Calculated properties

Cu3AlS4 in I-42m | r2SCAN meta-GGA | density: 4.01 g/cm³ | energy above competing phases: 11 meV/atom | cohesive energy: 4.02 eV/atom | states at Fermi level: 0.80 per eV per atom
V3SrO7 in Pmmn, No. 59 | derived from the RPA on the spins' coupling (on r²SCAN+U's orbitals) | lead of the best antiparallel order over parallel spins by the RPA: 9.1 meV per magnetic atom
bcc Co | r2SCAN meta-GGA | density: 8.92 g/cm³ | energy above competing phases: -6 meV/atom | cohesive energy: 4.73 eV/atom | states at Fermi level: 0.93 per eV per atom; vs measured: Co (P63/mmc): cohesive energy = 4.44 eV per atom (sublimation energy); Co (hexagonal, P63/mmc): density = 8.9 g/cm³ (298 K)
HfTi3As2 in I4mm | r2SCAN meta-GGA | volume: 16.6 Å³/atom
BiSb3S6 in P21/m, No. 11 | HSE06 hybrid DFT | calculated least direct gap: 1.82 eV | calculated band gap with spin-orbit coupling: 1.54 eV
Al3Nd2Si in Pmm2, No. 25 | r2SCAN meta-GGA (remark: 4f moments left out) | net moment: 0.00 μB/atom
Pt2HfSi in Cmcm | r2SCAN meta-GGA | energy of formation: -1.10 eV/atom
RuCaO3 in Pnma, No. 62 | r2SCAN meta-GGA | bulk modulus: 194 GPa
SnMnAg2S4 in Pmn21, No. 31 | HSE06 hybrid DFT | calculated band gap: 1.71 eV; vs measured: SnMnAg2S4 (monoclinic): band gap = 2.0 eV
Dy2CuGe4O12 in P-1 | r2SCAN meta-GGA | bulk modulus: 103 GPa
NiFeV6 in Pm-3, No. 200 | r2SCAN meta-GGA | net moment: 0.00 μB/atom
K2Cu(C2O4)2·4H2O in P21/c | HSE06 hybrid DFT | calculated band gap: 4.25 eV